DFT-r2SCAN gives a Ga atom (bonded to 4 O; 3.59 Å from the defect) at an O vacancy (charge 0; the missing O was bonded to 2 Ga and 1 Zn; nearest metals Ga at 1.4 Å, Ga at 1.6 Å, Zn at 2.3 Å, Ga at 2.8 Å and Ga at 3.2 Å) in amorphous gallium zinc oxide with an atomic Ga:Zn ratio of 5:1 (remark: such values missed their lab check; a learned potential made the glass) a NQCC C_Q for Ga-71 of -7.9 MHz and an EFG tensor asymmetry of 0.19.